Within PBE0-D3(BJ)//ωB97X-D3(BJ), the gas-phase electron-impact dissociative ionization e + HN<sub>3</sub> → N<sub>2</sub>H⁺ + N + 2e (parent molecule: hydrazoic acid) is found to have an E<sub>th</sub> (thermochemical, 0 K) of 13.05 eV.